Calculations on rhombohedral LaAlO₃(112̄0) with a CuGaSe₂(110) overlayer, lattice match 2 with r2SCAN+rVV10 with HSE06 band edges yield a VBO (CuGaSe₂ − LaAlO₃) of 3.24 eV and a CBO (CuGaSe₂ − LaAlO₃) of -0.640 eV.
With r2SCAN+rVV10, we obtain for LaBi(100)/CdZnTe₂(100) [zincblende (110)] a shortest nearest-neighbor distance across the interface of 3.00 Å and an interface dipole potential step ΔV of -0.734 eV.
With r2SCAN+rVV10, we obtain for K₂HgO₂(001)/Ge(100), lattice match 3 a W_sep of 0.422 J/m2, a shortest nearest-neighbor distance across the interface of 1.87 Å and an interface dipole potential step ΔV of -2.70 eV.
With r2SCAN+rVV10, we obtain for I4/mmm MoSi2(001) on Pm-3m TmAu(100) a W_sep of 3.76 J/m2, a shortest nearest-neighbor distance across the interface of 2.74 Å and a Φ(MoSi₂) − Φ(TmAu) of 0.971 eV.
With r2SCAN+rVV10 with HSE06 band edges, we obtain for CuInO₂(011̄2) covered by NdSb(100) (remark: this method failed a lab check: a barrier's change between two metals on one substrate; 4f levels left out) an n-type Schottky barrier of 0.192 eV and a p-type Schottky barrier of 1.49 eV.
Calculations on I41/amd Sn(100) on R3m NiS(10-11) with r2SCAN+rVV10 yield a shortest nearest-neighbor distance across the interface of 2.58 Å.
Calculations on P63/mmc Dy(0001) on P63/mmc La(0001) with r2SCAN+rVV10 yield a W_sep of 1.93 J/m2, a shortest nearest-neighbor distance across the interface of 3.28 Å and a Φ(Dy) − Φ(La) of 0.0143 eV.
With r2SCAN+rVV10 with HSE06 band edges, we obtain for a vertical PbO/MoSi₂N₄ heterostructure of monolayers a CBO (PbO − MoSi₂N₄) of 1.86 eV.
Calculations on Pmmn Ag3Sn(001) on P42/mnm MgTa2O6(100) with r2SCAN+rVV10 (remark: this method failed a lab check: work of separation) yield a W_sep of 0.473 J/m2.
Calculations on ZnTe(110)/Cu₂ZnGeSe₄(101) with r2SCAN+rVV10 yield a W_sep of 0.622 J/m2, a shortest nearest-neighbor distance across the interface of 2.42 Å and an interface dipole potential step ΔV of -0.332 eV.
With r2SCAN+rVV10, we obtain for Au(110)/ScN(100), lattice match 2 (remark: this method failed a lab check: work of separation) a W_sep of 1.30 J/m2.
With r2SCAN meta-GGA, we obtain for TiFe6Ge6 (space group P6/mmm) a density ρ of 7.70 g/cm^3, an energy relative to competing phases of 7 meV atom⁻¹, a cohesive energy of the solid of 4.45 eV atom⁻¹ and a density of states at the Fermi energy of 0.16 per eV per atom.
With r2SCAN+rVV10 with HSE06 band edges, we obtain for rhombohedral Al₂O₃(0001) with a Sc₂O₂S(0001) overlayer a VBO (Sc₂O₂S − Al₂O₃) of 0.875 eV and a CBO (Sc₂O₂S − Al₂O₃) of -4.08 eV.
Measurements on the interface of GaN with Sc2O3 find a valence band offset of 0.8 eV (GaN's edge is the higher, pulsed laser deposited film, XPS) and a conduction band offset of 2 eV (Sc2O3's edge is the higher, pulsed laser deposited film, XPS). With r2SCAN+rVV10 with HSE06 band edges, we obtain for cubic GaN(100) with a Sc₂O₃(100) overlayer a VBO (Sc₂O₃ − GaN) of -1.99 eV and a CBO (Sc₂O₃ − GaN) of 0.692 eV.
With r2SCAN+rVV10, we obtain for LuMg(110)/TaC(100) a W_sep of 2.87 J/m2, a shortest nearest-neighbor distance across the interface of 2.25 Å and a Φ(LuMg) − Φ(TaC) of 0.199 eV.
With r2SCAN+rVV10 with HSE06 band edges, we obtain for BaNb₂O₆(010) with a CuGaS₂(110) overlayer a VBO (CuGaS₂ − BaNb₂O₆) of 3.43 eV and a CBO (CuGaS₂ − BaNb₂O₆) of 1.27 eV.
With r2SCAN meta-GGA, we obtain for CrY on amorphous Al2O3 (remark: a learned potential made the glass; this method failed a lab check: effective work function on HfO₂) an effective work function of 3.40 eV.
With r2SCAN+rVV10 with HSE06 band edges, we obtain for Cu(111) deposited on In₂O₃(011̄2) (corundum type) an n-type Schottky barrier of -0.0308 eV.
Calculations on Ni₃Sn₄(100)/Ta₃B₂(100) with r2SCAN+rVV10 yield a W_sep of 3.82 J/m2, a shortest nearest-neighbor distance across the interface of 1.97 Å and a Φ(Ni₃Sn₄) − Φ(Ta₃B₂) of 0.946 eV.
With r2SCAN+rVV10, we obtain for Cu(100)/CaSb₂O₆(101̄2), lattice match 2 (remark: this method failed a lab check: work of separation) a W_sep of 1.35 J/m2.
With r2SCAN+rVV10, we obtain for monolayer ZrS2 on Ir(111) (remark: the sheet didn't stay whole) an unrelaxed W_sep of 2.03 J/m2, an interface distance d of 2.22 Å, a work function Φ of the contact of 5.63 eV and a ΔE_vac on adding the sheet of -0.454 eV.
With r2SCAN+rVV10, we obtain for Ga(010) deposited on C-terminated tungsten carbide-type WC(0001) a W_sep of 3.60 J/m2 and an interface spacing of 1.20 Å.
Calculations on Ho on AlGaSb2(110) with r2SCAN meta-GGA yield an interfacial energy γ of -2.10 J/m2.
With r2SCAN+rVV10, we obtain for NiB(110)/Ru(101̄0), lattice match 4 a W_sep of 4.82 J/m2, a shortest nearest-neighbor distance across the interface of 2.14 Å and a Φ(NiB) − Φ(Ru) of -0.140 eV.